| crystal | symmetry | system | method | remark | result |
|---|---|---|---|---|---|
| interstitially incorporated Zn in amorphous TaB2 | - | seeded in the largest open-volume sites and relaxed, site-averaged | RPBE on r2SCAN geometries | not checked against measurements; a learned potential made the glass | dissolution energy relative to bulk Zn 1.39 eV |
| AlOs | Pm-3m | substitutional Rh on the Al site (RhAl) | optB86b-vdW on r2SCAN geometries | not checked against measurements | heat of solution of rhodium (references: bulk Rh and bulk Al) 1.91 eV |
| AlCTi2 | P6_3/mmc | substitutional Zn on the Ti site (ZnTi) | optB86b-vdW on r2SCAN geometries | not checked against measurements | heat of solution of zinc (references: bulk Zn and bulk Ti) 3.09 eV |
| NNb2 | P-31m | substitutional Cd on the N site (CdN), lowest-energy inequivalent site | optB86b-vdW on r2SCAN geometries | not checked against measurements | E_sol(Cd) vs. bulk Cd and N2 9.51 eV |
| Si2Ti | Cmcm | Pt interstitial defect (Pt_i) | PBEsol on r2SCAN geometries | not checked against measurements | dissolution energy of Pt, referenced to bulk Pt 1.43 eV |
| Pd2Si | P-62m | Re interstitial defect (Re_i) | optB86b-vdW on r2SCAN geometries | not checked against measurements; it pushes an atom of Pd off its site | dissolution energy of Re, referenced to bulk Re 2.51 eV |
| an extra Co atom in amorphous MgSiO3 | - | charge +1, Fermi level at mid-gap, mean over cells' lowest sites | r2SCAN+rVV10 on r2SCAN geometries | not checked against measurements; a learned potential made the glass; the glass settled further in some cells | dissolution energy relative to bulk Co 1.26 eV; solution energy relative to a free Co atom -3.63 eV |
| NV | P-6m2 | Ge interstitial defect (Ge_i) | r2SCAN | not checked against measurements; it pushes an atom of N off its site | dissolution energy of Ge, referenced to bulk Ge 12.10 eV |
| ZrSi2 | Cmcm | O trapped at a vacancy of Zr, O next to 2 Si, including the vacancy's formation, O taken from H2O with release of H2, removed Zr referred to the pure element | r2SCAN | not checked against measurements | solution energy without ZPE correction 4.02 eV; solution energy E_sol including zero-point energy 3.79 eV |
| Al3Nb | I4/mmm | substitutional vanadium on the Nb site | RPBE on r2SCAN geometries | not checked against measurements | heat of solution of vanadium (references: bulk V and bulk Nb) 0.64 eV |
| amorphous GeS2 | - | one Ne atom, at one cell's lowest site, centred 3.36 Å from the nearest atom of the undisturbed glass, closest contact Ne to Ge 3.40 Å | r2SCAN+rVV10 | not checked against measurements; a learned potential made the glass | binding energy of the dissolved species in the host (free gas as zero, negative if bound) -0.13 eV; zero-point energy correction to the solution energy 0.01 eV |
| NW | Pm-3m | substitutional Bi on the N site (BiN) | RPBE on r2SCAN geometries | not checked against measurements | E_sol(Bi) vs. bulk Bi and N2 8.91 eV |
| added rhodium atom in amorphous silicon oxycarbide with 9% C and no H | - | net charge 0, mean of per-cell minimum-energy sites | r2SCAN+rVV10 on r2SCAN geometries | not checked against measurements; the glass is a bond-switching model | dissolution energy relative to bulk Rh 2.69 eV; solution energy relative to a free Rh atom -3.10 eV |
| Y2O3 in non-crystalline form | - | one He atom, energetically preferred site in one glass model, centered 2.43 Å from the nearest atom of the unperturbed network, closest approach He–Y at 2.46 Å | PBE0-D3(BJ) on r2SCAN+rVV10 geometries | not checked against measurements; a learned potential made the glass | binding energy of the dissolved species in the host (free gas as zero, negative if bound) 0.14 eV |
| NbSi2 | P6_222 | Li interstitial defect (Li_i) | optB86b-vdW on r2SCAN geometries | not checked against measurements | dissolution energy of Li, referenced to bulk Li 2.30 eV |
| interstitially incorporated Ir in amorphous GeSe | - | q = +3, midgap Fermi level, mean over the most stable site in each supercell | HSE06 on r2SCAN geometries | not checked against measurements; a learned potential made the glass | solution energy relative to a free Ir atom -6.65 eV |